layered perovskite Sr2MoO4 (I4/mmm), at a pressure of 2 GPa; PBEsol; change in volume: -1.298 %
Sr2PbMgNb2O9 (P-3m1), at a pressure of 20 GPa; PBE; change in volume: -10.66 %
V2O3 (R-3m), at a pressure of 2 GPa; PBEsol; change in volume: -4.939 %
SiWO5 (I4mm), at a pressure of 6 GPa; PBE; change in volume: -3.695 %
ZrTiS4 (P-4m2), at a pressure of 4 GPa; PBEsol; change in volume: -3.562 %
ScGa2AlN4 (P-42m), at 8 GPa; PBEsol; change in volume: -4.069 %
Co8Ge5Si3 (R3), at a pressure of 9 GPa; PBE; change in volume: -4.368 %
Li5NCl2 (R-3m), at a pressure of 6 GPa; PBEsol; change in volume: -11.14 %
1T-PtSe2, at a pressure of 1 GPa; PBE+D3(BJ); change in volume: -1.493 %
VFeNiSi (I-4m2), at 16 GPa; PBE; change in volume: -6.395 %
Na5LiSe6 (P-62m), at a pressure of 1.5 GPa; PBEsol; change in volume: -5.048 %
MoReS4 (P-6m2), at 2 GPa; PBE+D3(BJ); change in volume: -3.346 %